First-principles data

## GaAlSb2 [P-4m2], vanadium (V, which isn't a vacancy) on Al's site, an ordered alloy
DD-RSH-CAM results
V–Sb nearest-neighbour bond length for charge 0: 2.69 Å
distance of the V atom from the lattice site, charge 0: 0.05 Å
V–Sb nearest-neighbour bond length for charge -1: 2.73 Å
distance of the V atom from the lattice site, charge -1: 0.16 Å